Simulation summary

| Formula | Case | Theory | Remark | N_contacts/A for O(film)–Pt(electrode) [per nm²] | d_min(O_film–Pt_electrode) [Å] | Average contact length d_avg from oxygen in the film to platinum in the electrode [Å] | N_contacts/A for Ba(film)–Pt(electrode) [per nm²] | d_min(Ba_film–Pt_electrode) [Å] | Average contact length d_avg from barium in the film to platinum in the electrode [Å] |
|---|---|---|---|---|---|---|---|---|---|
| tetragonal (P4mm) PbTiO₃(001) sandwiched between short-circuited Pt(001) electrodes | 17 cation planes thick, ending in PbO, fcc Pt strained to fit the film, single domain, with Ba in place of all the outermost cations at its top interface, polarized away from the top interface, at the interface that the polarization points away from | r2SCAN+rVV10 | not checked against measurements; an interface reacted | 6.6 | 1.97 | 1.97 | 33.2 | 3.10 | 3.71 |